First-principles data

Crystal & Space group & Case & Functional & Result \\
\hline
L10 GaTi & - & - & PET-OMAD-S (machine-learned potential) & lowest zone-center optical phonon frequency (negative if imaginary) 192.9 1/cm \\
SiGe & P3m1 & +2.4% uniaxial strain along [11-20] & Tersoff (force field) & lowest zone-center optical phonon frequency (negative if imaginary) 76.92 1/cm \\
W2Ru & P-3m1 & - & DFT-r2SCAN & lowest zone-center optical phonon frequency (negative if imaginary) 100.0 1/cm \\
Mo$_5$Ta$_3$ & Pmmm & - & EAM (force field) & lowest zone-center optical phonon frequency (negative if imaginary) 86.10 1/cm \\
CsBMo2O8 & P-3m1 & - & DFT-PBEsol & lowest zone-center optical phonon frequency (negative if imaginary) -349.5 1/cm; one-third of the trace of the high-frequency dielectric tensor 3.449; direction-averaged n(0) 1.857; n$_e$ − n$_o$ -0.105 \\
Al$_2$LuYO$_6$ & P$\bar{3}$m1 & -3.6% biaxial strain parallel to (0001) & MACE-MPA-0 (machine-learned potential) & lowest zone-center optical phonon frequency (negative if imaginary) 92.84 1/cm \\
C & - & sheet, -3% uniaxial strain along a shortest lattice vector & LCBOP (force field) & lowest zone-center optical phonon frequency (negative if imaginary) 811.0 1/cm \\
SnZrTe & P4/nmm & cell parameters taken from ZrGeTe & MACE-MPA-0 (machine-learned potential) & lowest zone-center optical phonon frequency (negative if imaginary) 98.44 1/cm \\
TaLaSr$_2$N$_4$ & C2/m & - & MACE-MPA-0 (machine-learned potential) & lowest zone-center optical phonon frequency (negative if imaginary) -240.4 1/cm \\
ZnCdS$_2$ & R3m & - & DFT (LDA) & lowest zone-center optical phonon frequency (negative if imaginary) 49.41 1/cm \\
MgHgS$_2$ & P3m1 & - & PET-OMat-S (machine-learned potential) & lowest zone-center optical phonon frequency (negative if imaginary) 52.76 1/cm \\
vanadium mononitride & P6$_3$/mmc & (0001) biaxial strain, ε$_∥$ = -3%, ε$_⊥$ = 0 & GFN1-xTB (tight binding) & lowest zone-center optical phonon frequency (negative if imaginary) 145.3 1/cm \\